Calculated properties

## γ-SeO2, under biaxial strain of -3% in the (001) plane, other dimensions fixed
HSE06+D3(BJ) results
calculated smallest direct gap: 5.428 eV